Calculated properties

Crystal	System	Method	Remark	Result
a Ga vacancy with added H near the interface of SiO2 on the polar faces of GaN	3.3 Å into the GaN from interface 1, the Ga face, (0001), of GaN against SiO2	HISS	one site in one model; a metastable level in HSE06; the defect moves or rebonds away from this site; the same calculation in HSE06 missed its lab check	transition level above valence band of GaN (+3/+2) 1.40 eV
a Ga vacancy near the interface of pseudomorphic Al0.25Ga0.75N on GaN(0001)	4.2 Å into the Al0.25Ga0.75N from interface 1, the Ga face, (0001), of GaN against Al0.25Ga0.75N, at a site bonded to 4 N	HSE06	one site in one model; a metastable level; a broken-symmetry spin state; this method missed its lab check	transition level above valence band of GaN (+1/0) 0.69 eV; transition level below conduction band of GaN (+1/0) 2.52 eV; transition level above valence band of Al0.25Ga0.75N (+1/0) 0.87 eV; transition level below conduction band of Al0.25Ga0.75N (+1/0) 2.84 eV
V_N near the HfO2/GaN(0001) interface	1.5 Å into GaN from interface 1, Ga-face GaN (0001) / HfO2, 4-fold Ga coordination	HISS	one site in one model; one charge is only metastable; not converged with the cell's size; the same calculation in HSE06 missed its lab check	transition level above valence band of GaN (-1/-2) 4.35 eV; transition level above valence band of GaN (-1/-3) 4.36 eV; transition level above valence band of GaN (-2/-3) 4.38 eV
interstitial O near the interface of Al2SiO5 on GaN(0001)	3.1 Å into the amorphous Al2SiO5 from interface 2, the N face, (000-1), of GaN against Al2SiO5, bonded to 1 Al + 1 O at charge +1, bonded to 1 Al + 1 Si at charge -2	r²SCAN	one site in one model; a metastable level in HSE06; the defect moves or rebonds away from this site; the same calculation in HSE06 missed its lab check	transition level above valence band of GaN (0/-1) 1.37 eV
V_N near the Si3N4/GaN(1-100) interface	distance to interface 2 = 2.5 Å, in a-Si3N4, Si coordination number 3	r²SCAN	one site in one model; one charge is only metastable; the glass itself may hold the carrier; not converged with the cell's size; the same calculation in HSE06 missed its lab check	transition level above valence band of GaN (+3/+2) 0.97 eV; transition level above valence band of GaN (+3/+1) 0.60 eV
(V_N + H) near the interface of GaN(0001) with overlying Al2O3	at a depth of 4.1 Å in GaN, measured from interface 1 between its Ga face (0001) and Al2O3	r²SCAN	one site in one model; a metastable level in HSE06; the same calculation in HSE06 missed its lab check	transition level above valence band of GaN (+1/0) 1.41 eV
Al vacancy near the interface of pseudomorphic Al0.5Ga0.5N on GaN(0001)	6.0 Å deep in Al0.5Ga0.5N, from interface 2 (N-polar (000-1) GaN against Al0.5Ga0.5N), 4-fold N coordinated	TASK	one site in one model; one charge is only metastable; the defect moves or rebonds away from this site; not converged with the cell's size; the same calculation in HSE06 missed its lab check	transition level above valence band of GaN (+4/+3) -0.72 eV; transition level above valence band of GaN (+3/0) -0.06 eV